First-principles data

DFT-PBEsol predicts that orthorhombic Mn3Fe6SiGe2 (space group Immm) has an alloy formation enthalpy from the Fm-3m parent compounds MnFe2Si and MnFe2Ge of 0.063 meV per atom, a Poisson's ratio from the Hill-averaged bulk and shear moduli of 0.367, a longitudinal wave velocity of the polycrystalline aggregate of 6.370 km s⁻¹, a polycrystalline transverse sound velocity of 2.923 km s⁻¹ and a θD^el of 442.6 K.